{"formula": "cubic NaReO3", "sg": "Pm-3m, #221", "xc": "r2SCAN, from the Fermi surface", "direction-averaged plasma frequency [eV]": 5.47}
{"formula": "trigonal BiGeSbO6", "sg": "P312, #149", "xc": "r2SCAN, with polar phonons by Feynman's polaron", "effective mass of the large electron polaron [mₑ]": 0.620, "effective mass of the large hole polaron [mₑ]": 1.000}
{"formula": "hexagonal PaRuSn", "sg": "P-62m, #189", "xc": "r2SCAN, from the Fermi surface", "direction-averaged plasma frequency [eV]": 1.79}
{"formula": "SbSF", "sg": "Pnma", "xc": "rev-vdW-DF2", "density [g cm⁻³]": 4.35}
{"formula": "hexagonal Ti2TlC", "sg": "P63/mmc, #194", "xc": "phonons alone in r2SCAN, at 300 K", "r2SCAN electron mean free path at 300 K [nm]": 18.7}
{"formula": "trigonal Cs2Ga2As2O7", "sg": "P-3m1, #164", "xc": "r2SCAN+rVV10", "total magnetic moment per atom [μ_B/atom]": 0.00}
{"formula": "orthorhombic ScFeP", "sg": "Pnma, #62", "xc": "r2SCAN+rVV10", "atomic volume [A^3/atom]": 14.3}
{"formula": "monoclinic dysprosium oxytelluride (Dy2O2Te)", "sg": "C2/c, #15", "xc": "HSE06", "remark": "4f levels left out", "computed direct gap E_g^dir [eV]": 2.63}
{"formula": "rocksalt calcium oxide", "case": "carriers: holes", "xc": "PBEsol, with HSE06's band energies", "hole mobility along the highest-mobility axis (full matrix elements) [cm²/Vs]": 17, "hole mobility weighted by the density-of-states effective mass to the power 3/2 [cm²/Vs]": 67, "hole momentum relaxation time [fs]": 15, "acoustic scattering fraction of the p-type resistivity ρ_ac/ρ (nearest 5%) [%]": 5, "hole density-of-states effective mass (HSE06 bands) [mₑ]": 2.51}
{"formula": "monoclinic SrCaAs2O7", "sg": "C2, #5", "xc": "r2SCAN+rVV10", "ΔE_f [eV atom⁻¹]": -2.30}
{"formula": "monoclinic SbIO2F4", "sg": "C2, #5", "xc": "r2SCAN+D4", "density [g cm⁻³]": 4.66, "decomposition energy ΔE_d (compound minus competing phases) [meV per atom]": -14}
{"formula": "AcTc2Ru2Ge2", "sg": "Cmmm", "xc": "PBEsol with the coupling to phonons", "linear specific heat coefficient [mJ/(mol K²)]": 6.27}
{"formula": "BaZnI", "sg": "P-3m1", "xc": "r2SCAN+rVV10", "total magnetic moment per atom [μ_B/atom]": 0.00}
{"formula": "orthorhombic BeICl", "sg": "I212121, #24", "xc": "HSE06", "computed electronic band gap [eV]": 5.30}
{"formula": "Ni11P5", "sg": "P1", "xc": "r²SCAN", "density [g cm⁻³]": 7.41, "decomposition energy ΔE_d (compound minus competing phases) [meV per atom]": 19, "atomization energy per atom [eV atom⁻¹]": 4.74, "electronic DOS g(E_F) [per eV per atom]": 0.52}
{"formula": "tetragonal LaTc2P2", "sg": "I4/mmm, #139", "xc": "r2SCAN, from the Fermi surface", "direction-averaged plasma frequency [eV]": 4.13}